Calculated properties

| Compound | Space group | Case | Functional | Result | observed |
|---|---|---|---|---|---|
| Zr4TiAlSi2N | C2/m | - | r2SCAN | density 5.62 g/cm³; energy above competing phases 28 meV/atom; cohesive energy 6.08 eV/atom; states at Fermi level 0.49 per eV per atom | - |
| Li5RhN4 | P4/m | - | r2SCAN | density 3.89 g/cm³; energy above competing phases 64 meV/atom; cohesive energy 3.56 eV/atom; states at Fermi level 0.24 per eV per atom | - |
| Na5Ba2Te2 | P4/nmm, No. 129 | - | r2SCAN | density 2.68 g/cm³; energy above competing phases 62 meV/atom; cohesive energy 2.44 eV/atom; states at Fermi level 0.36 per eV per atom | - |
| NF3 | P213 | - | r²SCAN+rVV10 | density 2.17 g/cm³; energy above competing phases 7 meV/atom; cohesive energy 2.43 eV/atom | - |
| FeAlN2 | I-42d | - | r2SCAN | density 4.26 g/cm³; cohesive energy 5.29 eV/atom | - |
| WRuB4 | Pmma, No. 51 | - | r2SCAN | density 9.93 g/cm³; energy above competing phases -12 meV/atom; cohesive energy 6.86 eV/atom; states at Fermi level 0.18 per eV per atom | - |
| RaHfSe3 | C2/m, No. 12 | treated as non-magnetic | r²SCAN+rVV10 | density 7.33 g/cm³; cohesive energy 5.18 eV/atom | - |
| Cu3VSe4 (copper vanadium selenide) | P-43m, No. 215 | - | r²SCAN+rVV10 | density 5.47 g/cm³; energy above competing phases -100 meV/atom; cohesive energy 4.07 eV/atom | - |
| GeSe | Pmc21 | no spin | optB86b-vdW | density 5.25 g/cm³; states at Fermi level 0.007 per eV per atom | GeSe (orthorhombic, Pnma): density 5.52 g/cm³ |
| Cs2SnBr2F4 | I4/mmm, No. 139 | - | r2SCAN | density 4.41 g/cm³; cohesive energy 3.65 eV/atom | - |
| Cd3InSe4 | I-42m, No. 121 | - | r2SCAN | density 5.30 g/cm³; energy above competing phases 100 meV/atom; cohesive energy 2.61 eV/atom; states at Fermi level 0.34 per eV per atom | - |
| Lu4TiSn3O14 | R-3m, No. 166 | - | r2SCAN | density 8.25 g/cm³; energy above competing phases 9 meV/atom; cohesive energy 6.24 eV/atom | - |
| KAu3SnSi2Te6 | P312, No. 149 | - | r²SCAN+rVV10 | density 6.44 g/cm³; energy above competing phases 24 meV/atom; cohesive energy 3.36 eV/atom | - |
| beta′-Mg9Si5 | - | - | r2SCAN | density 2.20 g/cm³; energy above competing phases 70 meV/atom; cohesive energy 2.89 eV/atom | - |
| NaNi2AlO6 | C2/m, No. 12 | - | r2SCAN | density 3.88 g/cm³; cohesive energy 4.83 eV/atom | - |
| PtGeO4 | P2/m, No. 10 | - | r2SCAN | density 9.08 g/cm³; energy above competing phases 41 meV/atom; cohesive energy 4.67 eV/atom | - |